First-principles data

[r2SCAN on r2SCAN+rVV10 geometries] β-Si3N4(0001) termination carrying 6.0 NH2 + 6.0 NH per nm², N atom (in C7H14HfN3; bonded to 2 C and Hf; accepting an H bond from N) of the adsorbed product of the step N-Hf(C5H5)(NMe2)2* + N2H4 → N-Hf(C5H5)(NMe2)(NHNH2)* + HNMe2 (earlier: HfCp(NMe2)3 binds at N-H and loses NMe2 as HNMe2), adsorbed at a surface density of 0.67 × 10¹⁴ per cm² (remark: the product may have lower forms): Q_Bader of N (ground state) = -1.28 e, Bader charge on N in the core-hole state, including the charge of the hole = -1.20 e, Bader electron gain ΔN of the adsorbate in response to core ionization (overestimates the transferred charge) = 0.15